Calculated properties

Crystal, Case, Theory, Remark, Thermodynamic transition level (+2/+1) with respect to the valence band maximum of orthorhombic HfO2 [eV]
O vacancy near the interface of orthorhombic HfO2(100) on amorphous SiO2, "at a depth of 0.7 Å in orthorhombic HfO2, measured from interface 1", HISS, one site in one model; a metastable level in HSE06; the defect moves or rebonds away from this site; the same calculation in HSE06 missed its lab check, 6.31